Simulation summary

Formula; Space group; System; Theory; Remark; Result
non-crystalline Ga-Zn oxide of metal composition Ga:Zn = 5:1; -; "O atom (of a hydroxyl; neighbours Ga at 1.91 Å (which has 4 O), Ga at 1.94 Å (5 O); H at 0.970 Å; 0.97 Å from the defect) at interstitial H (charge +1; as a hydroxyl; nearest metals Ga at 2.4 Å, Ga at 2.5 Å, Ga at 2.9 Å, Ga at 3.0 Å and Ga at 3.0 Å)"; r²SCAN ΔSCF; "a learned potential made the glass; without the cell's charged background, about 0.2 eV higher per unit of positive charge"; core-electron binding energy shift ΔCEBE of O 1s from the O mean in the defect-free film 1.72 eV
amorphous In-Ga-Zn oxide (In:Ga:Zn = 1:1:2); -; "O atom (of a hydroxyl; neighbours Ga at 2.07 Å (which has 5 O), In at 2.12 Å (4 O); H at 0.979 Å; 0.98 Å from the defect) at interstitial H (charge +1; as a hydroxyl; nearest metals Ga at 2.5 Å, In at 2.6 Å, In at 2.7 Å, Ga at 2.9 Å and Zn at 3.0 Å)"; HSE06 ΔSCF on r²SCAN geometries; "a learned potential made the glass; without the cell's charged background, about 0.2 eV higher per unit of positive charge"; core-electron binding energy shift ΔCEBE of O 1s from the O mean in the defect-free film 1.55 eV
α-quartz silicon(IV) oxide; No. 154; pair made of the Li interstitial and Mg incorporated on the Si sublattice, charge -1, atom: O with 1 Si at 1.57 Å, 1 Li at 1.86 Å and 1 Mg at 1.95 Å, 1.9 Å from the defect; r²SCAN ΔSCF; such values missed their lab check; "O 1s binding energy shift with respect to the pristine bulk -2.70 eV; initial-state O 1s binding-energy shift with respect to the pristine crystal -2.51 eV; screening contribution to the O 1s binding-energy shift with respect to the pristine crystal -0.19 eV"
amorphous multicomponent oxide with In, Ga and Zn cations in a mole ratio of 1:3:2; -; "O atom (neighbours Ga at 1.80 Å (which has 4 O), Ga at 1.86 Å (4 O), Zn at 2.05 Å (5 O); 3.01 Å from the defect) at an O vacancy (charge 0; the missing O was bonded to 1 In and 2 Ga; nearest metals Ga at 1.8 Å, In at 1.8 Å, Ga at 2.8 Å, Ga at 3.3 Å and Zn at 3.3 Å)"; r²SCAN ΔSCF; "not checked against measurements; a learned potential made the glass"; core-electron binding energy shift ΔCEBE of O 1s from the O mean in the defect-free film -0.82 eV
amorphous In-Ga-Zn oxide (In:Ga:Zn = 2:3:1); -; O atom (neighbours Ga at 1.83 Å (which has 4 O), Ga at 1.92 Å (4 O), In at 2.36 Å (6 O), Zn at 2.42 Å (5 O)), defect-free, quenched sample 7; HSE06 ΔSCF on r²SCAN geometries; "not checked against measurements; a learned potential made the glass"; core-electron binding energy shift ΔCEBE of O 1s from the O mean in the defect-free film 0.40 eV
amorphous In-Ga oxide (In:Ga = 2:1); -; "O atom (neighbours Ga at 1.79 Å (which has 4 O), In at 2.04 Å (5 O), In at 2.27 Å (4 O); 3.27 Å from the defect) at an O vacancy (charge 0; the missing O was bonded to 2 In and 1 Ga; nearest metals In at 1.7 Å, In at 1.9 Å, Ga at 2.0 Å, In at 3.6 Å and In at 3.8 Å)"; HSE06 ΔSCF on r²SCAN geometries; "not checked against measurements; a learned potential made the glass"; core-electron binding energy shift ΔCEBE of O 1s from the O mean in the defect-free film -0.60 eV